Calculated properties

According to r2SCAN+rVV10, Fr₂Ag₂ZrSe₄ in C222, no. 21 has an electron effective mass m* of 0.35 m_e.

According to DFT (r2SCAN), NaHgF3 in P213 has an electron effective mass m* of 0.49 m_e.

According to r2SCAN+rVV10, C13H8N2OTe in C2 has an electron effective mass m* of 2.90 m_e.

At the r2SCAN+U level, Ra₂LuMoO₆ in Immm, no. 71 shows an electron effective mass m* of 0.92 m_e.